According to DFT-r2SCAN, La3Mg2Pd4 (space group C2/m) has a La 5d PDOS at E_F (states/eV/La atom) of 1.07, a La 4f PDOS at E_F (states/eV/La atom) of 0.095 and a Pd 4d PDOS at E_F (states/eV/Pd atom) of 0.12.